Computed values

crystal	case	method	remark	initial-state Zn 1s binding-energy shift (relative to its element's mean in the defect-free film) [eV]	initial-state Zn 1s binding-energy shift (relative to the same atom without the defect) [eV]
InGaZnO4 in a low-density amorphous state at 5.24 g/cm³	Zn atom (bonded to 4 O; 3.70 Å from the defect) at an O vacancy holding one H (charge -1; as H on metal; the missing O was bonded to 1 Ga and 2 Zn; nearest metals Zn at 1.6 Å, Ga at 1.7 Å, Zn at 2.1 Å, Zn at 2.8 Å and Zn at 3.7 Å)	r2SCAN	not checked against measurements; a learned potential made the glass; it may ionize in a larger cell; metals trap two of the electrons, and in HSE06 such forms are almost never as stable as charge +1; without the cell's charged background, about 0.2 eV higher per unit of positive charge; with the core hole its sign may differ	0.17	0.04
a-InGaZnO (In:Ga:Zn = 1:3:6)	Zn atom (bonded to 5 O; 3.31 Å from the defect) at interstitial H (charge -1; as a hydroxyl; nearest metals Zn at 2.4 Å, Zn at 2.5 Å, Ga at 2.8 Å, Ga at 2.9 Å and Zn at 2.9 Å)	r2SCAN	not checked against measurements; a learned potential made the glass; it may ionize in a larger cell; metals trap two of the electrons, and in HSE06 such forms are almost never as stable as charge +1; without the cell's charged background, about 0.2 eV higher per unit of positive charge; with the core hole its sign may differ	0.40	0.15
amorphous In-Zn oxide (In:Zn = 1:3)	Zn atom (bonded to 5 O; to 4 O without the defect; 3.83 Å from the defect) at an O vacancy holding one H (charge -1; as H on metal; the missing O was bonded to 4 Zn; nearest metals Zn at 1.3 Å, Zn at 1.7 Å, Zn at 1.7 Å, Zn at 2.8 Å and In at 3.3 Å)	r2SCAN	not checked against measurements; a learned potential made the glass; it may ionize in a larger cell; metals trap two of the electrons, and in HSE06 such forms are almost never as stable as charge +1; includes a lasting rearrangement of the glass; without the cell's charged background, about 0.2 eV higher per unit of positive charge; with the core hole its sign may differ	-0.34	-0.27